Calculated properties

| Compound | Space group | System | Functional | Remark | Result |
|---|---|---|---|---|---|
| ZrIn2Al | I4/mmm | silicon dopant on an aluminum site, 1 in 9 | PET-OMat-S (machine-learned potential) | - | substitution energy 0.2 eV |
| Hg2ZnSeTe2 | Cm | - | PET-OMat-S+D3(BJ) (machine-learned potential) | without LO-TO splitting | highest optical phonon frequency at Γ 208 cm^-1 |